First-principles data

compound & symmetry & system & theory & remark & result \\
\hline
Ta$_{4}$AuC$_{3}$ & P6$_{3}$/mmc, No. 194 & - & optB88-vdW & - & average DOS within approximately ±0.4 eV of the Fermi level 0.393 states/eV per atom \\
NbRu$_{4}$CuAl$_{4}$ & Amm2, No. 38 & - & MACE-MPA-0 (machine-learned potential) & without LO-TO splitting & highest-frequency Γ mode without LO–TO splitting 358 cm⁻¹ \\
NbIr$_{3}$ & P6$_{3}$/mmc, No. 194 & - & MACE-MPA-0 (machine-learned potential) & - & enthalpy of formation -0.56 eV/atom \\
ordered Zr$_{0.75}$Ti$_{0.25}$N & P-1, No. 2 & - & r2SCAN & - & average DOS within approximately ±0.4 eV of the Fermi level 0.378 states/eV per atom \\
cinnabar (mercuric sulfide) & - & Nb substituting for Hg (Nb$_\text{Hg}$), 1 out of 12 & PET-OMat-S (machine-learned potential) & doubtful: it includes the strain energy of another functional's geometry & substitution energy E$_{sub}$ 0.51 eV \\
Ga2SiSe & I-42d & (110) surface, 4.0 Å film & HISS & - & conduction band minimum below the vacuum level 3.66 eV \\
SrAs(11-20) slab & P-6m2, No. 187 & thickness t = 14.4 Å & LDA & doubtful: it includes the strain energy of another functional's geometry & surface energy γ 0.81 J/m^2 \\
ordered Si$_{0.5}$Ge$_{0.3125}$Sn$_{0.1875}$ & P1, No. 1 & neutral vacancy on the Si sublattice (V$_\text{Si}$) (site 6 of 8), 32-atom host supercell, chemical potentials taken from the elemental phases & r2SCAN & - & formation energy 1.18 eV \\
NbSn$_{5}$ & Pmma, No. 51 & Ta substituting for Nb (Ta$_\text{Nb}$), 1 out of 4 & vdW-DF3-opt2 & doubtful: it includes the strain energy of another functional's geometry & substitution energy E$_{sub}$ 0.48 eV \\
Be2Si2NAs3 & C2 & - & MS-PBEl & - & strong optical absorption onset E$_{onset}$ at 10 μm⁻¹ 2.485 eV; R(589 nm) 33.14 %; n(589 nm) 3.709; k (589 nm) 0.130; n(193 nm) 1.872; k (193 nm) 2.658 \\
BaAgVTe$_{3}$(100) slab & P2$_{1}$/m, No. 11 & thickness t = 7.8 Å & PBEsol+DMFT & - & maximum long-time d-shell magnetic moment in the paramagnetic phase 2.459 μB; largest unscreened (instantaneous) d-shell local moment 2.783 μB \\
Sr2Ca2Mg & I4/mmm & - & PBEsol & - & elastic stiffness coefficient c$_{33}$ 16.95 GPa; elastic stiffness coefficient c$_{44}$ 14.99 GPa; VRH Poisson's ratio 0.331; longitudinal wave speed c$_{L}$ in a polycrystal 3.360 km s⁻¹; transverse wave speed c$_{T}$ in a polycrystalline solid 1.687 km s⁻¹; Debye temperature from elastic constants 163.7 K \\